4H-SiC, phosphorus–carbon complex (P_C–C_i), hexagonal C site, spin moment 1 μB in charge state 0 and 0 μB in charge state -1 by HSE06 + one-dimensional multiphonon theory (remark: such values missed their lab check badly, and real capture can be far faster) => direct multiphonon capture cross-section at 300 K (electron capture at charge 0) 4.8e-16 cm², direct multiphonon capture cross-section at 150 K (electron capture at charge 0) 5.3e-16 cm², direct multiphonon capture cross-section at 450 K (electron capture at charge 0) 5.5e-16 cm², direct multiphonon capture coefficient at 300 K (electron capture at charge 0) 9.5e-09 cm³/s, activation energy of the capture cross-section near 300 K (electron capture at charge 0) 0.00 eV